Simulation summary

HSE gives AgCdY$_{10}$ (Pmmm) (remark: doubtful: it includes the strain energy of another functional's geometry) a total energy with respect to the I4/mmm-ordered phase of -0.908 meV/atom. GGA-PBEsol predicts that Sn$_{2}$IrLiO$_{6}$ (R3) (remark: without LO-TO splitting) has a maximum zone-center phonon frequency (no LO-TO splitting) of 604 cm⁻¹. r²SCAN predicts that Ta$_{2}$Se$_{3}$ (P2$_{1}$/m) (-1.5% (001) biaxial strain) has a maximum first-shell bond length around selenium of 2.988 Å and an out-of-plane strain ε$_{⊥}$ for the (001) orientation of 1.063 %. GGA-PBEsol predicts that Ga$_{2}$In$_{4}$P$_{5}$As (P3m1) has an E$_{form}$ of -0.22 eV/atom. optB86b-vdW predicts that Sn4AtI7 (Cm) has a computed lowest direct bandgap of 1.617 eV. DD-r2SCANH predicts that MgPbZn4Te6 (P3m1) has a computed lowest direct bandgap of 1.951 eV. MS0 gives RuScCs$_{2}$O$_{6}$ (Fm$\bar{3}$m) an E$_{form}$ of -1.70 eV/atom. SOGGA11 predicts that TaTiYO$_{6}$ (P$\bar{3}$1c) has a computed bandgap energy of 3.50 eV.